Formula  Space group  System  Theory  m<sub>e</sub>* [m0]
ZnSnCl6  P312  -  mTASK  0.38
CsHgScCl6  P312  -  PBEsol  0.92
thortveitite-type In<sub>2</sub>Ge<sub>2</sub>O<sub>7</sub>  No. 12  under +4.5% shear between [001] and [010]  PBEsol+D3(BJ)  0.24
BaBi2Sc2Se7  R32  -  PBEsol  1.84